At the DFT-r2SCAN level, ScTa2Ru2 (space group Cmcm) shows a density of states at the Fermi level with spin-orbit coupling of 0.34 per eV per atom and a spin-orbit-corrected cohesive energy E_coh of 6.73 eV/atom. According to DFT-r2SCAN, La4PtN2 (space group Cmcm) has a density of states at the Fermi level with spin-orbit coupling of 0.68 per eV per atom and a spin-orbit-corrected cohesive energy E_coh of 5.49 eV/atom. At the r²SCAN+U level, MgNi2SbO6 (space group R3) shows a density of states at the Fermi level with spin-orbit coupling of 0.21 per eV per atom. According to DFT-r2SCAN, Y4PtZn3 (space group P4/mmm) has a density of states at the Fermi level with spin-orbit coupling of 0.70 per eV per atom and a spin-orbit-corrected cohesive energy E_coh of 3.85 eV/atom. According to r²SCAN+rVV10, K4PaPu3S8 (space group R-3m) has a density of states at the Fermi level with spin-orbit coupling of 0.66 per eV per atom. At the DFT-r2SCAN level, Pd6Au2BP (space group R-3) shows a density of states at the Fermi level with spin-orbit coupling of 0.30 per eV per atom. According to DFT-r2SCAN, NdPt2Si2 (space group P4/nmm) has a density of states at the Fermi level with spin-orbit coupling of 0.46 per eV per atom. According to DFT-r2SCAN, V2W2Mo3 (space group C2/m) has a density of states at the Fermi level with spin-orbit coupling of 0.49 per eV per atom.